Ni substituting for W in HfWSi (Pnma) (1 in 8) was studied in PBEsol, where its DOS within ~0.4 eV of EF equals 0.431 states/eV per atom. Hg substituting for Au (site 3 of 4) in Pd3Au8 (C2/m) (1 in 24) was studied in r2SCAN, where its DOS within ~0.4 eV of EF equals 0.295 states/eV per atom. Within rev-vdW-DF2+U, Cu3Ti3O (Fd-3m, cubic) is found to have a DOS within ~0.4 eV of EF of 0.831 states/eV per atom. A neutral tantalum vacancy in Ru6WTa (P4/mmm, tetragonal) (simulation box of 32 atoms) was studied in HSE12, where its DOS within ~0.4 eV of EF equals 0.807 states/eV per atom. La4NiPd3Zn2 (Cm) was studied in HSE06, where its DOS within ~0.4 eV of EF equals 0.561 states/eV per atom and its mixing enthalpy with respect to Immm La2Ni2Zn and Immm La2Pd2Zn equals 3.118 meV per atom. Within r²SCAN+D3(BJ)-ATM, a neutral aluminum vacancy in AlTi2C (R-3m, rhombohedral) (simulation box of 28 atoms) is found to have a DOS within ~0.4 eV of EF of 0.466 states/eV per atom. A substitutional gallium impurity at the silicon site (next to 3 C) in Ge2SiC (Pm, monoclinic) (on 1 of 6 sublattice sites) was studied in PBEsol (remark: doubtful: the average over energy may be far from the value at the Fermi level itself, and can even change the other way), where its DOS within ~0.4 eV of EF equals 0.088 states/eV per atom. La3Ir7Pd2 (C2/m) was studied in HSE06, where its DOS within ~0.4 eV of EF equals 0.571 states/eV per atom. Within PBEsol, neutral platinum on the bismuth site (site 2 of 2) in Bi3Pd12Pt (P4/mmm, tetragonal) (simulation box of 32 atoms) is found to have a DOS within ~0.4 eV of EF of 0.955 states/eV per atom. A neutral C interstitial in MnAu5Cu (P4/mmm) (28-atom cell) was studied in HSE06, where its DOS within ~0.4 eV of EF equals 0.256 states/eV per atom, its spin polarisation near the Fermi level equals 6.20 %, its total spin moment ms of the cell equals 17.71 μB and its largest atomic spin magnetic moment equals 4.577 μB. Within r²SCAN+SOC, neutral magnesium on the lanthanum site (site 3 of 3) in La5Mg6Sr (C2/m, monoclinic) (simulation box of 24 atoms) is found to have a DOS within ~0.4 eV of EF of 1.008 states/eV per atom. Within HSE12s, YZrCu4Si4 (P4/mmm) is found to have a DOS within ~0.4 eV of EF of 0.175 states/eV per atom.